Calculations on Cd_Al at the Sb core of the 90° Shockley partial dislocation in AlSb [#216] (Burgers vector 1/6⟨112⟩, line along ⟨110⟩, glide plane (111), core structure: glide set, with the double-period reconstruction, one defect per 17.5 Å of line) with DFT (r2SCAN) yield a Cd nearest-neighbour distance at the dislocation core (q = -1) of 2.79 angstrom, a Löwdin Q(Cd), core site, charge state -1 of 1.18 e, a distance r from the core center, most stable site, charge state -1 of 0.8 angstrom and a percentage excess in Voronoi volume, in the pristine core, at its preferred site in charge state -1 of 1.9 %.